Simulation summary

formula; case; functional; remark; result
near-interface O vacancy with 2 N substituted for 2 O beside it, for amorphous La2O3 on amorphous SiO2; 0.5 Å into the amorphous La2O3 from interface 1; DFT-r2SCAN; "one site in one model; a metastable level in HSE06; involves a charge at which the stack's own anions bond to each other; the same calculation in HSE06 missed its lab check"; trap energy E_T − E_V for the +2/+1 transition, with respect to the a-La2O3 valence band 0.83 eV
oxygen vacancy near the a-La2O3/a-HfO2 interface; 0.4 Å into the amorphous HfO2 from interface 2, at a site bonded to 3 Hf + 1 La; DFT-HSE06; "one site in one model; not converged with the cell's size; a lower structure may be missing; this method missed its lab check"; "trap energy E_T − E_V for the +2/0 transition, with respect to the a-La2O3 valence band 3.67 eV; energy from the +2/0 transition level up to the amorphous La2O3 CBM 1.06 eV; trap energy E_T − E_V for the +2/0 transition, with respect to the a-HfO2 valence band 4.41 eV; energy from the +2/0 transition level up to the amorphous HfO2 CBM 1.14 eV"